First-principles data

| Compound | Space group | Method | Energy of formation [eV/atom] |
|---|---|---|---|
| Sm4Mn3Sb8 (samarium manganese antimonide) | No. 121 | PBE | -0.62 |